1. K2Ge2TeO8 (C2/m): r2SCAN+rVV10 magnetization M 0.0 μB per atom
2. tetragonal ScClF2 (P4/mmm): r2SCAN magnetization M 0.0 μB per atom